DFT results

According to evGW0@r2SCAN, AgZnInS3 (space group Cm) has a theoretical electronic band gap of 1.62 eV. At the DFT-PBEsol level, AlScNAs (space group R3m) shows a theoretical electronic band gap of 0.00 eV. According to DFT-PBEsol, Ga3AlGeSb2Te (space group Cm) has a theoretical electronic band gap of 0.26 eV. At the DFT-r2SCAN level, AlGaScN3 (space group Imm2) ([010] axis strained uniaxially by -1.5%) shows a theoretical electronic band gap of 2.06 eV. At the DFT-r2SCAN level, TiO2 (space group Pna21) shows a theoretical electronic band gap of 3.79 eV. Experimentally, TiO2 (anatase, I41/amd) has a band gap of 3.2 eV (bulk). At the DFT (LDA) level, Sn2MgS2Se (space group Immm) (lattice fixed to that of MgPb2S2Se) shows a theoretical electronic band gap of 0.00 eV. At the DFT-HSE06 level, Ba4MgZn3Ge4 (space group I-42m) shows a theoretical electronic band gap of 0.00 eV. According to HISS, Al4N2PAs (space group R3m) has a theoretical electronic band gap of 0.00 eV.